| compound | space group | system | method | result | experimental value |
|---|---|---|---|---|---|
| ordered In<sub>0.5</sub>Al<sub>0.5</sub>N | #122 | - | mBJ | calculated lowest direct bandgap 2.416 eV | In0.5Al0.5N (alloy, wurtzite, P63mc): optical gap = 2.56 eV (film, sputtered on sapphire, degenerate n-type 10^20-10^21 cm-3, Burstein-Moss shifted) |
| Re<sub>3</sub>Al | #225 | - | DFT (LDA) | atomic volume 14.1 A^3/atom | - |
| GaBNSb | P3m1 | +1.8% shear strain between [11-20] and [1-100] | DFT (PBE) | average DOS within approximately ±0.2 eV of the Fermi level 0.132 states/eV per atom | - |
| ordered CdS<sub>0.75</sub>Se<sub>0.25</sub> | #6 | - | DFT (r2SCAN) | reciprocal of the direction-averaged inverse hole effective mass 0.365 mₑ | - |